DFT results

Formula & System & Theory & Remark & Result \\
\hline
amorphous oxide with a metal composition of In:Ga:Zn = 1:4:1 & O atom (bonded to 2 In and 1 Ga; 3.80 Å from the defect) at interstitial H (charge +1; as a hydroxyl; nearest metals Ga at 2.3 Å, Ga at 2.6 Å, In at 2.7 Å, Zn at 3.0 Å and Ga at 3.2 Å) & r2SCAN & such values missed their lab check; a learned potential made the glass & quadrupole coupling C_Q of ¹⁷O 5.76 MHz; field-gradient asymmetry η 0.19 \\
amorphous oxide with a metal composition of In:Ga:Zn = 2:3:1 & O atom (bonded to 3 In and 1 Zn; 3.02 Å from the defect) at an O vacancy holding one H (charge +1; as H on metal; the missing O was bonded to 2 In and 2 Ga; nearest metals Ga at 1.9 Å, In at 2.3 Å, Ga at 2.5 Å, In at 2.8 Å and Ga at 3.6 Å) & r2SCAN & such values missed their lab check; a learned potential made the glass & quadrupole coupling C_Q of ¹⁷O -2.83 MHz; field-gradient asymmetry η 0.14 \\
non-crystalline Ga-Zn oxide of metal composition Ga:Zn = 2:1 & O atom (bonded to 1 Ga and 3 Zn at 1.84 to 2.18 Å), non-defective cell, melt-quench realization 6 & LAK on r²SCAN geometries & such values missed their lab check; a learned potential made the glass & quadrupole coupling C_Q of ¹⁷O -2.29 MHz \\
non-crystalline In-Ga oxide of metal composition In:Ga = 1:5 & O atom (bonded to 1 In and 2 Ga at 1.86 to 2.11 Å), non-defective cell, melt-quench realization 6 & r²SCAN with semicore states & such values missed their lab check; a learned potential made the glass & quadrupole coupling C_Q of ¹⁷O 5.71 MHz \\
amorphous oxide with a metal composition of In:Ga:Zn = 1:2:1 & O atom (bonded to 1 In, 2 Ga and 1 Zn; 2.51 Å from the defect) at interstitial H (charge -1; as H on metal; nearest metals Ga at 1.6 Å, In at 2.1 Å, Zn at 2.9 Å, Zn at 3.4 Å and Zn at 3.4 Å) & LAK on r²SCAN geometries & such values missed their lab check; a learned potential made the glass; usually not the lowest form at this charge; includes a lasting rearrangement of the glass & quadrupole coupling C_Q of ¹⁷O -1.37 MHz \\
non-crystalline Ga-Zn oxide of metal composition Ga:Zn = 1:2 & O atom (neighbours Ga at 1.86 Å (which has 4 O), Ga at 1.91 Å (3 O), Zn at 1.99 Å (4 O); 2.02 Å from the defect) at an O vacancy (charge 0; the missing O was bonded to 1 Ga and 3 Zn; nearest metals Ga at 1.4 Å, Zn at 2.0 Å, Zn at 2.4 Å, Zn at 2.5 Å and Ga at 3.4 Å) & HSE06 on r²SCAN geometries & such values missed their lab check; a learned potential made the glass; includes a lasting rearrangement of the glass & quadrupole coupling C_Q of ¹⁷O 3.24 MHz; field-gradient asymmetry η 0.40 \\
amorphous oxide with a metal composition of In:Ga:Zn = 3:2:1 & O atom (bonded to 2 In and 1 Ga; 3.27 Å from the defect) at an O vacancy holding one H (charge +1; as H on metal; the missing O was bonded to 2 In and 2 Ga; nearest metals Ga at 1.8 Å, Ga at 2.1 Å, In at 2.5 Å, In at 2.6 Å and In at 3.6 Å) & HSE06 on r²SCAN geometries & such values missed their lab check; a learned potential made the glass & quadrupole coupling C_Q of ¹⁷O -3.95 MHz \\
non-crystalline In-Zn oxide of metal composition In:Zn = 1:1 & O atom (bonded to 3 In and 1 Zn at 1.96 to 2.23 Å), non-defective cell, melt-quench realization 5 & LAK on r²SCAN geometries & such values missed their lab check; a learned potential made the glass & quadrupole coupling C_Q of ¹⁷O -1.56 MHz \\
non-crystalline In-Zn oxide of metal composition In:Zn = 1:3 & O atom (bonded to 1 In and 3 Zn; to 1 In and 2 Zn without the defect; 2.68 Å from the defect) at an O vacancy with one H 2.5 Å away (charge -1; as H on metal; the missing O was bonded to 1 In and 3 Zn; the metals nearest to the vacant site are Zn at 1.5 Å, Zn at 1.7 Å, In at 2.1 Å, Zn at 2.1 Å and Zn at 3.1 Å) & r2SCAN & such values missed their lab check; a learned potential made the glass; it may ionize in a larger cell; metals trap two of the electrons, and in HSE06 such forms are almost never as stable as charge +1; the sign means little, as η is near 1 & quadrupole coupling C_Q of ¹⁷O 3.20 MHz; field-gradient asymmetry η 0.91 \\
amorphous oxide with a metal composition of In:Ga:Zn = 2:1:3 & O atom (bonded to 1 In, 1 Ga and 2 Zn at 1.87 to 2.34 Å), non-defective cell, melt-quench realization 7 & LAK on r²SCAN geometries & such values missed their lab check; a learned potential made the glass & quadrupole coupling C_Q of ¹⁷O -1.27 MHz \\
non-crystalline In-Ga oxide of metal composition In:Ga = 2:1 & O atom (bonded to 2 In and 1 Ga at 1.84 to 2.13 Å), non-defective cell, melt-quench realization 8 & r²SCAN with semicore states & such values missed their lab check; a learned potential made the glass & quadrupole coupling C_Q of ¹⁷O 6.15 MHz \\
non-crystalline Ga$_{2}$O$_{3}$ & O atom (bonded to 4 Ga at 1.87 to 2.25 Å), non-defective cell, melt-quench realization 5 & LAK on r²SCAN geometries & such values missed their lab check; a learned potential made the glass & quadrupole coupling C_Q of ¹⁷O 4.01 MHz \\
amorphous oxide with a metal composition of In:Ga:Zn = 1:3:6 & O atom (bonded to 1 Ga and 2 Zn; 3.47 Å from the defect) at an O vacancy holding one H (charge -1; as H on metal; the missing O was bonded to 1 Ga and 3 Zn; nearest metals Zn at 1.7 Å, Ga at 1.8 Å, Zn at 2.1 Å, Zn at 2.1 Å and Ga at 3.4 Å) & LAK on r²SCAN geometries & such values missed their lab check; a learned potential made the glass; it may ionize in a larger cell; metals trap two of the electrons, and in HSE06 such forms are almost never as stable as charge +1 & quadrupole coupling C_Q of ¹⁷O 4.25 MHz \\
non-crystalline In-Zn oxide of metal composition In:Zn = 1:2 & O atom (bonded to 2 In and 2 Zn; 2.44 Å from the defect) at an O vacancy (charge +2; the missing O was bonded to 1 In and 3 Zn; nearest metals Zn at 2.3 Å, In at 2.4 Å, Zn at 2.8 Å, Zn at 2.9 Å and Zn at 3.0 Å) & LAK on r²SCAN geometries & such values missed their lab check; a learned potential made the glass & quadrupole coupling C_Q of ¹⁷O -4.28 MHz \\
amorphous In-Zn oxide (In:Zn = 5:1) & O atom (bonded to 3 In and 2 Zn; 3.41 Å from the defect) at interstitial H (charge +1; as a hydroxyl; nearest metals Zn at 2.4 Å, In at 2.7 Å, In at 2.8 Å, In at 3.0 Å and In at 3.5 Å) & LAK on r²SCAN geometries & such values missed their lab check; a learned potential made the glass & quadrupole coupling C_Q of ¹⁷O 1.68 MHz \\
amorphous oxide with a metal composition of In:Ga:Zn = 3:1:2 & O atom (bonded to 1 In, 1 Ga and 1 Zn; 3.45 Å from the defect) at an O vacancy holding one H (charge -1; as H on metal; the missing O was bonded to 1 In and 2 Zn; nearest metals Zn at 1.8 Å, Zn at 2.0 Å, In at 2.1 Å, In at 3.3 Å and Ga at 3.4 Å) & HSE06 on r²SCAN geometries & such values missed their lab check; a learned potential made the glass; it may ionize in a larger cell; metals trap two of the electrons, and in HSE06 such forms are almost never as stable as charge +1 & quadrupole coupling C_Q of ¹⁷O 4.63 MHz \\